| crystal | space group | system | functional | average DOS within approximately ±0.4 eV of the Fermi level [states/eV per atom] |
|---|---|---|---|---|
| W2Ru3Ir3 | P-6m2 | - | r2SCAN+rVV10 | 0.522 |
| ordered IrPt3Ge0.5Si3.5 | Pm, no. 6 | neutral Pt interstitial (Pt_{i}), 32-atom cell | DFT (PBEsol) | 0.204 |